First-principles data

When Zr3Si5C8 (space group P-4, No. 81) (under biaxial strain of +1.5% in the (100) plane) is calculated with MS2, the mean atomic volume is 12.5 Å3/atom. When Bi3SbTe6 (space group Pm, No. 6) is calculated with PBE+D3(BJ), the mean atomic volume is 33.2 Å3/atom. We ran MACE-MPA-0 (machine-learned potential) on ordered Si0.5Ge0.5 (space group P3m1, No. 156) (under biaxial strain of +2% in the (0001) plane) and found that its E_strain is 9.240 meV per atom and its average in-plane stress (σxx + σyy)/2 (tensile > 0) is 3.261 GPa. We ran LDA on GeSiC2 (space group P-4m2) (-2.25% biaxial strain in the (001) plane) and found that its effective mass of electrons is 0.31 m_0. We ran rev-vdW-DF2 on a sheet of WSeTe (+1.2% biaxial strain in its plane) (remark: without LO-TO splitting) and found that its maximum zone-center phonon frequency (no LO-TO splitting) is 270 1/cm. We ran r2SCAN on the niobium molybdenum nitride NbMoN2 (space group P-3m1, No. 164) (pressure: 15 GPa) and found that its ΔV/V0 is -3.955 %. We ran MACE-MPA-0 (machine-learned potential) on intermetallic NiMo3 (space group P2/m, No. 10) and found that its Voigt–Reuss–Hill shear modulus is 70.87 GPa, its Hill-averaged Young's modulus is 193.9 GPa, its Poisson's ratio from the Hill-averaged bulk and shear moduli is 0.368, its vL (polycrystal) is 5.859 km s⁻¹, its isotropic aggregate VS is 2.676 km s⁻¹ and its Debye temperature (elastic) is 367.9 K. We ran PBE on Ni3AgCu2Sn2 (space group Cmmm) (+1.6% biaxial strain in the (100) plane, other dimensions held) and found that its DOS near EF (about ±0.4 eV) is 0.533 states/eV per atom, its E_strain is 6.212 meV per atom and its average in-plane stress (σxx + σyy)/2 (tensile > 0) is 4.103 GPa. We ran PBE on BaPb2Sn3O9 (space group P4/mmm) (+2% biaxial strain in the (001) plane) and found that its average in-plane stress (σxx + σyy)/2 (tensile > 0) is 5.122 GPa. We ran PBEsol on the titanium cobalt silicide TiCoSi (space group P-62m, No. 189) (-0.75% [0001] uniaxial strain) and found that its a-axis lattice constant is 5.981 angstrom, its lattice parameter c is 3.657 angstrom, its crystallographic density Dx is 5.932 g/cm3, its ⟨dNN⟩ is 2.394 angstrom, its d_min(Si–first shell) is 2.313 angstrom and its d_max from Si to its first coordination shell is 2.587 angstrom. We ran PBEsol on Pb2GeSe3 (space group P-3m1, No. 164) (remark: doubtful) and found that its elastic stiffness coefficient c44 is 54.26 GPa, its Poisson's ratio from the Hill-averaged bulk and shear moduli is 0.246, its vL (polycrystal) is 3.671 km s⁻¹, its isotropic aggregate VS is 2.131 km s⁻¹ and its Debye temperature (elastic) is 237.8 K. We ran LDA on MgHgCd3S5 (space group R3m) and found that its formation energy per atom is -0.74 eV per atom. We ran PBE on the lead mercury zinc selenide Pb6HgZnSe8 (space group P2/m, No. 10) (under biaxial strain of +2.4% in the (001) plane) and found that its computed Eg^dir is 0.938 eV. When the potassium lithium oxide KLiO (space group F-43m, No. 216) is calculated with GW (G0W0@PBEsol), the computed Eg^dir is 4.057 eV. We ran SCAN on the tin carbide Sn5C (space group P3m1, No. 156) and found that its mean atomic volume is 28.6 Å3/atom. When the hafnium cobalt silicide Hf3Co2Si3 (space group Cmcm, No. 63) is calculated with PBE, the a-axis lattice constant is 3.832 angstrom, the b lattice parameter is 9.968 angstrom, the lattice parameter c is 12.80 angstrom, the crystallographic density Dx is 10.02 g/cm3, the ⟨dNN⟩ is 2.453 angstrom and the d_min(Si–first shell) is 2.269 angstrom.